Calculated properties

DFT (LDA) predicts that MoIrCo2 in Ama2 (remark: doubtful: it includes the strain energy of another functional's geometry) has an E_f of -0.18 eV per atom.
DFT-PBEsol gives VMoC2 in P3m1 (2 + 2 superlattice) an E_f of -0.16 eV per atom.
DFT (r2SCAN) predicts that CdAt2 in I-42d has an E_f of -0.84 eV per atom.
DFT-PBEsol predicts that Ba2Ga6SiGe in Amm2 (1 + 1 superlattice) has an E_f of -0.43 eV per atom.
DFT-PBEsol gives SrLiIn2Sn in I4mm an E_f of -0.44 eV per atom.
DFT-PBEsol gives Zr6SnPb in P-3m1 (2 + 2 superlattice) an E_f of -0.32 eV per atom.
DFT-PBEsol gives stannite copper cadmium germanium selenide an E_f of -0.32 eV per atom.
r2SCAN+D3(BJ) gives NbWS4 in R-3m (1 + 1 superlattice) an E_f of -0.94 eV per atom.
DFT-PBEsol predicts that LaAg2Al2 in I4/mmm has an E_f of -0.37 eV per atom.
BEEF-vdW gives BeAlGaTe4 in P1 (2 + 2 superlattice) an E_f of -0.37 eV per atom.
hybrid DFT (HSE06) predicts that Pd2AlGa in P4/mmm (3 + 3 superlattice) has an E_f of -0.90 eV per atom.
DFT-PBEsol gives Y2RuZnC in P4/mmm an E_f of -0.41 eV per atom.
DFT (r2SCAN) predicts that AgCuAuBr4 in I-4 has an E_f of -0.36 eV per atom.
PET-OMAD-S (machine-learned potential) predicts that NbPd4 in I4/m has an E_f of -0.41 eV per atom.
PET-OMat-S (machine-learned potential) gives Rh5Sn in Cmmm an E_f of -0.15 eV per atom.
DFT (r2SCAN) gives CdTiAlGa in Pmmm (1 + 1 superlattice) an E_f of -0.25 eV per atom.